First-principles data

| Compound | System | Method | Remark | Result |
|---|---|---|---|---|
| single gas-phase pair of neutral S and In atoms | lowest electronic state found, classical scattering, repulsive part of the potential, vs. center-of-mass energy | scalar-relativistic PBE0 | not checked against measurements; the basis may hold a barely bound electron too tightly | cross section for momentum transfer at an energy of 3000 eV 0.622 Å² |
| single gas-phase pair of neutral Ni and Y atoms | lowest electronic state found, classical scattering, repulsive part of the potential, vs. center-of-mass energy | scalar-relativistic r2SCAN | not checked against measurements | cross section for momentum transfer at an energy of 100 eV 3.65 Å²; cross section for momentum transfer at an energy of 300 eV 2.35 Å²; cross section for momentum transfer at an energy of 1000 eV 1.36 Å²; cross section for momentum transfer at an energy of 3000 eV 0.713 Å² |
| an isolated pair of neutral Zn and Ru atoms | lowest electronic state found, classical scattering by the repulsive part of the potential, by centre-of-mass energy | scalar-relativistic ωB97M-V | not checked against measurements | cross section for momentum transfer at an energy of 100 eV 4.11 Å²; cross section for momentum transfer at an energy of 300 eV 2.58 Å²; cross section for momentum transfer at an energy of 1000 eV 1.42 Å²; cross section for momentum transfer at an energy of 3000 eV 0.778 Å² |
| an isolated pair of neutral C and W atoms | lowest electronic state found, classical scattering by the repulsive part of the potential, by centre-of-mass energy | scalar-relativistic MP2 | not checked against measurements | cross section for momentum transfer at an energy of 100 eV 2.56 Å²; cross section for momentum transfer at an energy of 300 eV 1.57 Å²; cross section for momentum transfer at an energy of 1000 eV 0.786 Å²; cross section for momentum transfer at an energy of 3000 eV 0.369 Å² |
| single gas-phase pair of neutral Ga and Ag atoms | lowest electronic state found, classical scattering, repulsive part of the potential, vs. center-of-mass energy | scalar-relativistic PBE0 | not checked against measurements | cross section for momentum transfer at an energy of 100 eV 4.40 Å²; cross section for momentum transfer at an energy of 300 eV 2.82 Å²; cross section for momentum transfer at an energy of 1000 eV 1.52 Å²; cross section for momentum transfer at an energy of 3000 eV 0.813 Å² |
| single gas-phase pair of neutral Cu and Lu atoms | lowest electronic state found, classical scattering, repulsive part of the potential, vs. center-of-mass energy | scalar-relativistic PBE0 | not checked against measurements | cross section for momentum transfer at an energy of 100 eV 4.08 Å²; cross section for momentum transfer at an energy of 300 eV 2.65 Å²; cross section for momentum transfer at an energy of 1000 eV 1.55 Å²; cross section for momentum transfer at an energy of 3000 eV 0.874 Å² |
| single gas-phase pair of neutral Ne and Co atoms | lowest electronic state found, classical scattering, repulsive part of the potential, vs. center-of-mass energy | scalar-relativistic MP2 | not checked against measurements; less sure, as one determinant describes the pair poorly | cross section for momentum transfer at an energy of 100 eV 2.52 Å²; cross section for momentum transfer at an energy of 300 eV 1.40 Å²; cross section for momentum transfer at an energy of 1000 eV 0.668 Å²; cross section for momentum transfer at an energy of 3000 eV 0.308 Å² |
| single gas-phase pair of neutral V and Ni atoms | lowest electronic state found, classical scattering, repulsive part of the potential, vs. center-of-mass energy | scalar-relativistic PBE0 | not checked against measurements | cross section for momentum transfer at an energy of 100 eV 2.99 Å²; cross section for momentum transfer at an energy of 300 eV 1.86 Å²; cross section for momentum transfer at an energy of 1000 eV 1.01 Å²; cross section for momentum transfer at an energy of 3000 eV 0.530 Å² |
| single gas-phase pair of neutral S and Au atoms | lowest electronic state found, classical scattering, repulsive part of the potential, vs. center-of-mass energy | scalar-relativistic CCSD(T) | not checked against measurements | cross section for momentum transfer at an energy of 100 eV 4.08 Å²; cross section for momentum transfer at an energy of 300 eV 2.60 Å²; cross section for momentum transfer at an energy of 1000 eV 1.42 Å² |
| single gas-phase pair of neutral Mg and Sc atoms | lowest electronic state found, classical scattering, repulsive part of the potential, vs. center-of-mass energy | scalar-relativistic r2SCAN | not checked against measurements | cross section for momentum transfer at an energy of 100 eV 3.16 Å²; cross section for momentum transfer at an energy of 300 eV 1.63 Å²; cross section for momentum transfer at an energy of 1000 eV 0.724 Å²; cross section for momentum transfer at an energy of 3000 eV 0.313 Å² |
| single gas-phase pair of neutral H and Pb atoms | lowest electronic state found, classical scattering, repulsive part of the potential, vs. center-of-mass energy | scalar-relativistic Hartree-Fock | not checked against measurements | cross section for momentum transfer at an energy of 100 eV 1.30 Å²; cross section for momentum transfer at an energy of 300 eV 0.635 Å²; cross section for momentum transfer at an energy of 1000 eV 0.246 Å²; cross section for momentum transfer at an energy of 3000 eV 0.0896 Å² |
| single gas-phase pair of neutral H and Ir atoms | lowest electronic state found, classical scattering, repulsive part of the potential, vs. center-of-mass energy | scalar-relativistic CCSD(T) | not checked against measurements | cross section for momentum transfer at an energy of 100 eV 1.17 Å²; cross section for momentum transfer at an energy of 300 eV 0.590 Å²; cross section for momentum transfer at an energy of 1000 eV 0.231 Å²; cross section for momentum transfer at an energy of 3000 eV 0.0853 Å² |
| single gas-phase pair of neutral N and Si atoms | lowest electronic state found, classical scattering, repulsive part of the potential, vs. center-of-mass energy | scalar-relativistic MP2 | not checked against measurements | cross section for momentum transfer at an energy of 100 eV 1.96 Å²; cross section for momentum transfer at an energy of 300 eV 0.980 Å²; cross section for momentum transfer at an energy of 1000 eV 0.410 Å² |
| single gas-phase pair of neutral Mo and I atoms | lowest electronic state found, classical scattering, repulsive part of the potential, vs. center-of-mass energy | scalar-relativistic MP2 | not checked against measurements | cross section for momentum transfer at an energy of 100 eV 5.64 Å²; cross section for momentum transfer at an energy of 300 eV 3.55 Å²; cross section for momentum transfer at an energy of 1000 eV 1.94 Å²; cross section for momentum transfer at an energy of 3000 eV 1.05 Å² |
| single gas-phase pair of neutral Nb and I atoms | lowest electronic state found, classical scattering, repulsive part of the potential, vs. center-of-mass energy | scalar-relativistic Hartree-Fock | not checked against measurements | cross section for momentum transfer at an energy of 100 eV 5.87 Å²; cross section for momentum transfer at an energy of 300 eV 3.61 Å²; cross section for momentum transfer at an energy of 1000 eV 1.93 Å²; cross section for momentum transfer at an energy of 3000 eV 1.04 Å² |
| single gas-phase pair of neutral Ti and Br atoms | lowest electronic state found, classical scattering, repulsive part of the potential, vs. center-of-mass energy | scalar-relativistic ωB97M-V | not checked against measurements | cross section for momentum transfer at an energy of 100 eV 4.06 Å²; cross section for momentum transfer at an energy of 300 eV 2.44 Å²; cross section for momentum transfer at an energy of 1000 eV 1.21 Å²; cross section for momentum transfer at an energy of 3000 eV 0.595 Å² |
| single gas-phase pair of neutral Rh and Cs atoms | lowest electronic state found, classical scattering, repulsive part of the potential, vs. center-of-mass energy | scalar-relativistic ωB97M-V | not checked against measurements | cross section for momentum transfer at an energy of 100 eV 5.27 Å²; cross section for momentum transfer at an energy of 300 eV 3.52 Å²; cross section for momentum transfer at an energy of 1000 eV 2.01 Å²; cross section for momentum transfer at an energy of 3000 eV 1.09 Å² |
| Au + Au system (two neutral atoms in free space) | lowest electronic state found, classical scattering, repulsive part of the potential, vs. center-of-mass energy | scalar-relativistic Hartree-Fock | not checked against measurements | cross section for momentum transfer at an energy of 100 eV 6.06 Å²; cross section for momentum transfer at an energy of 300 eV 3.98 Å²; cross section for momentum transfer at an energy of 1000 eV 2.34 Å²; cross section for momentum transfer at an energy of 3000 eV 1.36 Å² |
| single gas-phase pair of neutral Cr and As atoms | lowest electronic state found, classical scattering, repulsive part of the potential, vs. center-of-mass energy | scalar-relativistic PBE0 | not checked against measurements | cross section for momentum transfer at an energy of 100 eV 3.76 Å²; cross section for momentum transfer at an energy of 300 eV 2.30 Å²; cross section for momentum transfer at an energy of 1000 eV 1.17 Å²; cross section for momentum transfer at an energy of 3000 eV 0.590 Å² |
| single gas-phase pair of neutral B and Cd atoms | lowest electronic state found, classical scattering, repulsive part of the potential, vs. center-of-mass energy | scalar-relativistic ωB97M-V | not checked against measurements | cross section for momentum transfer at an energy of 100 eV 2.48 Å²; cross section for momentum transfer at an energy of 300 eV 1.42 Å²; cross section for momentum transfer at an energy of 1000 eV 0.659 Å²; cross section for momentum transfer at an energy of 3000 eV 0.281 Å² |
| single gas-phase pair of neutral In and Xe atoms | lowest electronic state found, classical scattering, repulsive part of the potential, vs. center-of-mass energy | scalar-relativistic MP2 | not checked against measurements | cross section for momentum transfer at an energy of 100 eV 5.89 Å²; cross section for momentum transfer at an energy of 300 eV 3.73 Å² |
| single gas-phase pair of neutral N and Ti atoms | lowest electronic state found, classical scattering, repulsive part of the potential, vs. center-of-mass energy | scalar-relativistic PBE0 | not checked against measurements | cross section for momentum transfer at an energy of 100 eV 1.93 Å²; cross section for momentum transfer at an energy of 300 eV 1.15 Å²; cross section for momentum transfer at an energy of 1000 eV 0.526 Å²; cross section for momentum transfer at an energy of 3000 eV 0.211 Å² |
| single gas-phase pair of neutral N and Ga atoms | lowest electronic state found, classical scattering, repulsive part of the potential, vs. center-of-mass energy | scalar-relativistic CCSD(T) | not checked against measurements | cross section for momentum transfer at an energy of 100 eV 2.20 Å²; cross section for momentum transfer at an energy of 300 eV 1.23 Å²; cross section for momentum transfer at an energy of 1000 eV 0.590 Å²; cross section for momentum transfer at an energy of 3000 eV 0.258 Å² |
| single gas-phase pair of neutral Be and O atoms | lowest electronic state found, classical scattering, repulsive part of the potential, vs. center-of-mass energy | scalar-relativistic MP2 | not checked against measurements; less sure, as one determinant describes the pair poorly | cross section for momentum transfer at an energy of 3000 eV 0.0495 Å² |